When thermal ALD growth of Al3Sc (ScI3 → AlH3(N(CH3)3)) on Al3Sc(111) with mixed Al/Sc termination (doses: 10 Pa for 2 s then 100 Pa for 10 s, with 5 s purges) is calculated with a mean-field microkinetic model on r2SCAN+rVV10//rev-vdW-DF2 (worse than guessing on published processes) (remark: this model missed its lab check; some by-products' volatility is assumed; saturation is unsure, as dense layers rebuild the surface; the cycles deposit an excess of the co-reactant's metal; the co-reactant alone keeps depositing its own metal), the net areal density of Al atoms added per cycle at 100 °C is 63000 atoms/nm², the net areal density of Sc atoms added per cycle at 100 °C is 0.00 atoms/nm², the net areal density of Al atoms added per cycle at 200 °C is 3.6e+06 atoms/nm², the net areal density of Sc atoms added per cycle at 200 °C is 0.00 atoms/nm², the net areal density of Al atoms added per cycle at 300 °C is 1.2e+07 atoms/nm² and the net areal density of Sc atoms added per cycle at 300 °C is 0.021 atoms/nm².
We ran a mean-field microkinetic model on optB88-vdW//rev-vdW-DF2 (worse than guessing on published processes) on thermal ALD of RuAl on Al-terminated RuAl(100) from [RuCl2(CO)3]2, then Al(C2H5)3 (doses: 10 Pa for 2 s then 100 Pa for 10 s, with 5 s purges) (remark: this model missed its lab check; growth from the precursor alone may be false; the model has no sink for the precursor's carbon, so any that stays limits growth; the cycles deposit an excess of the co-reactant's metal, off the film's composition, with solid Al2O3 favoured; the co-reactant alone keeps depositing its own metal) and found that its net areal density of Al atoms added per cycle at 400 °C is 12000 atoms/nm² and its net areal density of Ru atoms added per cycle at 400 °C is 0.20 atoms/nm².
We ran a mean-field microkinetic model on RPBE//rev-vdW-DF2 (worse than guessing on published processes) on thermal ALD of TiAl on Al-terminated γ-TiAl(110) from Ti(N(CH3)2)3Cp, then AlH(CH3)2 (doses: 10 Pa for 2 s then 100 Pa for 10 s, with 5 s purges) (remark: this model missed its lab check; the model has no sink for the precursor's carbon, so any that stays limits growth; no growth of TiAl, with solid TiC favoured; that may be false, as this functional puts deposition too far uphill; not yet steady) and found that its net areal density of Al atoms added per cycle at 200 °C is 0.00 atoms/nm² and its net areal density of Ti atoms added per cycle at 200 °C is 0.00 atoms/nm².
We ran a mean-field microkinetic model on optB88-vdW//rev-vdW-DF2 (worse than guessing on published processes) on thermal ALD of NiAl on Al/Ni-terminated NiAl(110) from Ni(iPr-dad)2, then AlH(CH3)2 (doses: 10 Pa for 2 s then 100 Pa for 10 s, with 5 s purges, iPr-dad: 1,4-diisopropyl-1,4-diazabutadiene) (remark: this model missed its lab check; the model has no sink for the precursor's carbon, so any that stays limits growth; saturation is unsure, as dense layers rebuild the surface; the cycles deposit an excess of the co-reactant's metal, with solid C favoured; the co-reactant alone keeps depositing its own metal) and found that its net areal density of Al atoms added per cycle at 400 °C is 1200 atoms/nm² and its net areal density of Ni atoms added per cycle at 400 °C is 0.00 atoms/nm².
We ran a mean-field microkinetic model on r2SCAN+rVV10//rev-vdW-DF2 (worse than guessing on published processes) on the thermal ALD cycle Ir(CH2CHCH2)3 → purge → Al(C2H5)3 → purge for IrAl on the Al/Ir-terminated (110) surface of IrAl (doses: 10 Pa for 2 s then 100 Pa for 10 s, with 5 s purges) (remark: this model missed its lab check; the model has no sink for the precursor's carbon, so any that stays limits growth; no growth of IrAl, with solid C favoured; that may be false, as this functional puts deposition too far uphill) and found that its net areal density of Al atoms added per cycle at 100 °C is 0.00 atoms/nm², its net areal density of Ir atoms added per cycle at 100 °C is 0.00 atoms/nm², its net areal density of Al atoms added per cycle at 200 °C is 0.00 atoms/nm² and its net areal density of Ir atoms added per cycle at 200 °C is 0.00 atoms/nm².
We ran a mean-field microkinetic model on optB88-vdW//rev-vdW-DF2 (worse than guessing on published processes) on three-step thermal ALD of RhAl with Rh(CH2CHCH2)(CO)2, Al(CH3)3 and H2 pulses, in that order, on RhAl(110) with mixed Al–Rh termination (doses: 10 Pa for 2 s then 100 Pa for 10 s then 100 Pa for 10 s, with 5 s purges) (remark: this model missed its lab check; the model has no sink for the precursor's carbon, so any that stays limits growth; self-limited growth, with solid C favoured) and found that its net areal density of Al atoms added per cycle at 200 °C is 4.7 atoms/nm², its net areal density of Rh atoms added per cycle at 200 °C is 6.5 atoms/nm², its net areal density of Al atoms added per cycle at 300 °C is 9.5 atoms/nm² and its net areal density of Rh atoms added per cycle at 300 °C is 9.5 atoms/nm².
We ran a mean-field microkinetic model on r2SCAN+rVV10//rev-vdW-DF2 (worse than guessing on published processes) on an AB-type thermal ALD process for Al3Ta on Al-terminated Al3Ta(110) (A = Ta(N(CH3)2)5, B = Al(C2H5)3) (doses: 10 Pa for 2 s then 100 Pa for 10 s, with 5 s purges) (remark: this model missed its lab check; the model has no sink for the precursor's carbon, so any that stays limits growth; the cycles deposit an excess of the co-reactant's metal; the co-reactant alone keeps depositing its own metal) and found that its net areal density of Al atoms added per cycle at 400 °C is 9000 atoms/nm² and its net areal density of Ta atoms added per cycle at 400 °C is 0.12 atoms/nm².
We ran a mean-field microkinetic model on r2SCAN+rVV10//rev-vdW-DF2 (worse than guessing on published processes) on thermal ALD of Al3Ti on Al-terminated Al3Ti(110) from TiCpCl3, then AlH(CH3)2 (doses: 10 Pa for 2 s then 100 Pa for 10 s, with 5 s purges) (remark: this model missed its lab check; the model has no sink for the precursor's carbon, so any that stays limits growth; no growth of Al3Ti, with solid TiC favoured; that may be false, as this functional puts deposition too far uphill; the co-reactant alone keeps depositing its own metal; not yet steady) and found that its net areal density of Al atoms added per cycle at 100 °C is 0.0054 atoms/nm² and its net areal density of Ti atoms added per cycle at 100 °C is 0.00 atoms/nm².
We ran a mean-field microkinetic model on RPBE//rev-vdW-DF2 (worse than guessing on published processes) on three-step thermal ALD of CoAl with CoCl2, AlCl3 and H2 pulses, in that order, on CoAl(110) with mixed Al–Co termination (doses: 10 Pa for 2 s then 100 Pa for 10 s then 100 Pa for 10 s, with 5 s purges) (remark: this model missed its lab check; growth from the precursor alone may be false; saturation is unsure, as dense layers rebuild the surface; no growth of CoAl; that may be false, as this functional puts deposition too far uphill) and found that its net areal density of Al atoms added per cycle at 100 °C is 0.00 atoms/nm², its net areal density of Co atoms added per cycle at 100 °C is 0.00 atoms/nm², its net areal density of Al atoms added per cycle at 200 °C is 0.00 atoms/nm², its net areal density of Co atoms added per cycle at 200 °C is 0.029 atoms/nm², its net areal density of Al atoms added per cycle at 300 °C is 0.00 atoms/nm² and its net areal density of Co atoms added per cycle at 300 °C is 0.087 atoms/nm².
We ran a mean-field microkinetic model on optB88-vdW//rev-vdW-DF2 (worse than guessing on published processes) on thermal ALD of CuAl2 on Al-terminated θ-CuAl2(001) from [Cu(iPr-amd)]2, then Al(CH3)2Cl, then H2 (doses: 10 Pa for 2 s then 100 Pa for 10 s then 100 Pa for 10 s, with 5 s purges, iPr-amd: N,N'-diisopropylacetamidinate) (remark: this model missed its lab check; the precursor already loosens a ligand as it lands; the model has no sink for the precursor's carbon, so any that stays limits growth; saturation is unsure, as dense layers rebuild the surface; no growth of CuAl2, with solid C favoured; that may be false, as this functional puts deposition too far uphill; not yet steady) and found that its net areal density of Al atoms added per cycle at 200 °C is -0.015 atoms/nm² and its net areal density of Cu atoms added per cycle at 200 °C is -0.0067 atoms/nm².